Computed values

formula	symmetry	case	functional	magnetic moment [μB per atom]
FeCo₂Ni₂	-	(100) surface slab, roughly 11 angstroms thick, using the ordered phase's crystallographic axes	GGA-PBEsol	1.48
MnPdGe	#189	(101̄0) surface plane, thickness t = 10.0 Å	LDA	1.12